DFT results

| compound | symmetry | case | theory | optical absorption threshold at 10 per micron [eV] | reflectance R at λ = 589 nm [%] | refractive index at a wavelength of 589 nm | imaginary refractive index (589 nm) | refractive index at a wavelength of 193 nm | imaginary refractive index (193 nm) |
|---|---|---|---|---|---|---|---|---|---|
| Mg2HgZnS4 | No. 8 | -3% biaxial strain in the (010) plane | DD-RSH-CAM | 3.763 | 14.94 | 2.260 | 0.000 | 2.542 | 0.558 |
| LaAlSe2 | No. 8 | at 6 GPa | evGW0@r²SCAN | 2.299 | 35.15 | 3.892 | 0.270 | 2.821 | 2.127 |
| MgY2HfO6 | No. 146 | - | DD-r²SCANH | 7.777 | 9.848 | 1.915 | 0.000 | 2.214 | 0.000 |
| HfNb2WO10 | No. 75 | at 10 GPa | MS-PBEl | 3.929 | 17.33 | 2.426 | 0.001 | 2.034 | 1.456 |
| HfSeTe | No. 24 | - | GW (G0W0@r²SCAN) | 3.046 | 19.54 | 2.585 | 0.000 | 2.079 | 1.468 |
| C5H3ClN2O2 | No. 1 | at 4 GPa | r²SCAN+D3(BJ) | 2.647 | 16.07 | 2.338 | 0.000 | 1.464 | 0.873 |
| Ruddlesden-Popper barium orthostannate | No. 139 | -1% uniaxial strain along [110] | r2SCAN | 4.637 | 11.84 | 2.049 | 0.000 | 2.506 | 0.694 |
| Sc4P2SbAsO16 | No. 71 | +2.4% uniaxial strain along [010], other dimensions held | PBEsol | 4.425 | 15.41 | 2.289 | 0.081 | 2.293 | 0.896 |